Simulation summary

| Formula | Space group | System | experiment | Theory | Remark | Electron effective mass [m_e] |
|---|---|---|---|---|---|---|
| Ba2ZrTiO6 | P4/mmm | under 16 GPa | - | DFT-PBEsol | doubtful | 0.62 |
| InGaS2 | P-6m2 | -1% biaxial strain in the (0001) plane | - | PBE+D3(BJ) | - | 0.17 |
| HfS3 | P2_1/m | biaxial ε_∥ = +1.5%, (001) plane | - | DFT (LDA) | - | 0.60 |
| Sc2In2AlN5 | Cm | - | - | MS2 | - | 0.57 |
| matlockite (PbFCl) | P4/nmm | under 2 GPa | - | DFT-PBEsol | - | 0.40 |
| KCu2NbSe4 | Ama2 | - | - | PW91 | doubtful | 1.48 |
| Li2Si2O5 | I41/a | - | - | DFT-PBEsol | - | 0.67 |
| 4H-SiC | P6_3mc | - | electron mass 0.36 m_e (4H, conductivity) | SCAN | - | 0.35 |
| Pb2ZrTiO6 | R3m | biaxial ε_∥ = +1%, (0001) plane | - | mBJ | - | 2.10 |
| Lu2TaPO8 | Cm | - | - | DFT-r2SCAN | - | 1.32 |
| WSSe | - | ultrathin sheet, uniaxial strain of +3% in the sheet plane, transverse to the shortest primitive vector, no Poisson relaxation | - | DFT-PBEsol | - | 0.33 |
| Pb3Hf2S7 | I4/mmm | - | - | DFT-r2SCAN | - | 0.29 |
| GaB2N3 | Cmcm | with the lattice vectors of AlB2N3 | - | r2SCAN+rVV10 | - | 0.50 |
| smithsonite (ZnCO3) | R-3c | biaxial ε_∥ = +1.5%, (10-10) plane | - | DFT-PBE | - | 0.66 |
| Mo4Se5S3 | Cm | - | - | r2SCAN+D3(BJ) | doubtful | 0.67 |
| MoCrO6 | Amm2 | biaxial ε_∥ = -0.75%, (001) plane | - | DFT-PBEsol | - | 0.87 |
| LiBiHf2O6 | I-42m | under 4 GPa | - | DFT-PBEsol | - | 0.45 |
| Al2SeS | R3m | - | - | PBE+D3(BJ) | - | 0.47 |
| Ga2Al5As7 | C2 | - | - | DFT-PBE | doubtful | 0.09 |
| CoMg3O4 | Pm | - | - | DFT (LDA) | doubtful | 0.48 |
| ordered K0.5Li0.5S | P6_3/mmc | - | - | DFT-PBEsol | - | 0.43 |
| Pb2ZnSeTe2 | P3m1 | - | - | DFT-r2SCAN | - | 0.20 |
| ordered Sc0.6In0.4N | R-3m | - | - | DFT-PBE | - | 0.62 |
| NaPF6 | Fm-3m | - | - | AM05 | - | 0.70 |
| Cs3LuBr6 | Fm-3m | under 1.5 GPa | - | DFT-r2SCAN | - | 0.38 |
| ordered InSe0.75S0.25 | P3m1 | - | - | PBE+D3 | - | 0.08 |
| Rb2SnF6 | P-3m1 | with the lattice vectors of Rb2GeF6 | - | DFT-PBE | - | 0.70 |
| half-Heusler TaFeSb | F-43m | - | - | DFT-r2SCAN | - | 0.35 |
| K5AgTe3 | P-62m | - | - | PW91 | - | 0.25 |
| WMoS2Se2 | P-6m2 | - | - | PBE+D3(BJ) | - | 0.63 |
| Ge3ZrSn2O9 | Cmmm | - | - | r2SCAN+rVV10 | - | 0.67 |
| SnSiGe2O8 | P-1 | +0.5% biaxial strain in the (001) plane | - | DFT-PBEsol | - | 0.21 |